Computed values

## InGaAlAs₃ [Imm2, orthorhombic]
DFT (PBEsol) results
unit-cell parameter a: 4.103 angstrom
lattice parameter b: 4.111 angstrom
c-axis length: 17.43 angstrom
volumetric mass density: 4.927 g/cm³
average distance from each atom to its closest neighbor: 2.491 angstrom
minimum interatomic distance: 2.465 angstrom